Calculated properties

F interstitial in low-density amorphous InGaZnO4 (4.75 g/cm³), fluoride site at q = -1, F–In bond lengths 2.16 and 2.24 Å, Fermi level at the CBM, referenced to ½F2 by r2SCAN (remark: a learned potential made the glass; not checked against measurements; one site in one model) => formation energy at charge -1 -3.31 eV